[r2SCAN ΔSCF] amorphous HfO2 between TiN(001) electrodes with 5.2 more O per nm², Ti atom (bonded to 5 O at 1.80 to 2.22 Å and 1 N at 2.29 Å; 3.4 Å from the defect's centre; 2.1 Å into the amorphous HfO2 from the electrode's outer plane) at Cl on N's site (in the electrode's outer plane) in a stack (remark: atoms' shifts narrowly missed their lab check; one small model of the interface; the stack has a lower, rebuilt form; includes a wider rearrangement of the stack; atoms move off their sites; a final state screened by an electron from the metal, up to 1 eV under the poorly screened one): XPS binding-energy shift of Ti 2p from the same atom's defect-free value = 0.71 eV